{"compound": "H_i in a-In-Zn-O (In:Zn = 2:1)", "system": "structure 2, 168 atoms per cell", "method": "DD-PBE0 + transition-state theory with r²SCAN prefactors", "remark": "a learned potential made the glass; the activation energy is too high, to judge by measurements", "log10 of the diffusion pre-exponential factor D_0 in cm²/s, charge state +1, 100 to 400 °C": -0.5}